Ga dangling bond (backed by three As) after Cl addition, near the HfO2/GaAs(110) interface, d = 0.9 Å from interface 2 into GaAs, lower GaAs(110)/HfO2 interface by HSE06 (remark: one site in one model; shallow levels aren't counted; a lower structure may be missing; the passivant also bonds to other atoms) → lowest-energy charge state over the entire GaAs bandgap 0.00 e